First-principles data

DFT (PBEsol) predicts that GaBPSb (I212121) (remark: without LO-TO splitting) has a highest zone-center phonon frequency of 626 cm-1. hybrid DFT (HSE06) gives Mo4 Nb1 Ti1 (F-43m) a theoretical band gap of 0.00 eV. hybrid DFT (HSE06) predicts that K1 Na2 P1 (Pmmn) has a lowest optical phonon at the zone centre (negative if imaginary) of 51.64 cm⁻¹. DFT (PBEsol) gives CaMgPd2O6 (Amm2) a volume of 10.5 Å³/atom.